DFT results

crystal, space group, theory, result
PtInGa2 intermetallic, Cmcm, r2SCAN meta-GGA, Ga 4s electron count per atom (filled states) 1.1; DOS-weighted average of E − E_F over occupied Ga 4s states -6.47 eV; Ga 4p electron count per atom (filled states) 2.1; DOS-weighted average of E − E_F over occupied Ga 4p states -4.03 eV
RbTl2PaSe4 (rubidium thallium protactinium selenide), P2/m, r²SCAN+rVV10 shifted to the HSE06 gap, long-wavelength limit of the optical refractive index n_∞ 2.63; optical permittivity ε_opt 6.93; refractive index n (λ = 589 nm) 3.08; Δn(λ → ∞) 0.329; birefringence (λ = 589 nm) 0.713; lowest photon energy with direct absorption coefficient α_dir ≥ 1 μm⁻¹ 2.09 eV